In at the Σ3 (112)[1-10] symmetric tilt grain boundary of bcc Mo, most stable site, one solute atom per 0.73 nm² by r²SCAN => smallest In-Mo spacing around the In solute 2.80 Å, net atomic charge of the In solute (Bader) -0.09 e, Voronoi cell volume of the In solute 17.1 Å^3